crystal  case  functional  remark  result
Sb at a Σ17(530)[001] STGB of bcc Mo  substituting for Mo 1.9 Å from the boundary plane, one solute atom per 0.87 nm²  DFT-r2SCAN  this method missed its lab check  segregation energy from a substitutional site in bulk Mo (negative if bound) -0.79 eV
otherwise H-covered Si(001)-2×1 with rebonded SB steps  reaction SiH2Cl2(g) → SiH2Cl* + Cl* (dissociative adsorption) at two neighbouring rebonded atoms at a step's foot (bare Si and bare Si), 4.73 nm² cell  r²SCAN+rVV10  -  length of the new Si-Si bond in the product 2.33 Å; length of the new Cl-Si bond in the product 2.09 Å